Calculated properties

GGA-PBEsol run on (11-20)-oriented ordered Hf0.25Zr0.25Ti0.5N surface [R-3m], film 4.7 angstroms in thickness finished: electron work function = 3.27 eV
GGA-PBE run on AgInSe2 [P4/nmm], (100) surface, 3.9 Å film finished: electron work function = 4.15 eV
GGA-PBEsol run on orthorhombic NiGe [Pnma], (100) surface, 13.3 Å film finished: electron work function = 4.69 eV
GGA-PBEsol run on LaSe, slab cut parallel to the (110) plane, ca. 8 Å thick finished: electron work function = 2.53 eV